Q: What does HSE06 on r2SCAN+rVV10 geometries give for a free-standing (001) slab of polar orthorhombic (Pca21) ZrO2 with 8 cation layers (polar axis c, with 2 H2O taken up on each face and 1 × (H⁺ taken off on the positive face and H⁺ added on the negative face) per 27 Å² cell) (remark: not checked against measurements; sensitive to the arrangement of H; the k-mesh can miss a band edge)?
A: The χ (bulk CBM, P⁺ surface) is 1.40 eV and the bulk-referenced electron affinity (negative polarization face) is 0.58 eV.

Task: estimate the one-shot HSE06 on r2SCAN+rVV10 orbitals and geometries result for a free-standing (001) slab of polar orthorhombic (Pca21) HfO2 with 3 cation layers (polar axis c, with 2 H2O taken up on each face and 1 × (H⁺ taken off on the positive face and H⁺ added on the negative face) per 26 Å² cell) (remark: not checked against measurements; sensitive to the arrangement of H; the k-mesh can miss a band edge).
Answer: χ (bulk CBM, P⁺ surface) 0.62 eV and bulk-referenced electron affinity (negative polarization face) 0.13 eV